Simulation summary

At the DFT (LDA) level, ScTaO₄ (scandium orthotantalate) (Cmc2₁, no. 36) (remark: doubtful) shows a hole mass (harmonic mean over directions) of 1.960 m_e.
According to HSE06@PBE, ordered Sn₀.₅Si₀.₅O₂ (P2, no. 3) has a calculated band gap of 4.57 eV.